Within GGA-PBEsol, TiTaRu2 [P4/mmm, #123] ([100], [001] shear strain component = +3%) is found to have an avg. NN distance rNN of 2.634 Å, a shortest Ru–neighbor distance in the first coordination shell of 2.616 Å and a maximum distance from Ru to its first-shell neighbors of 3.265 Å.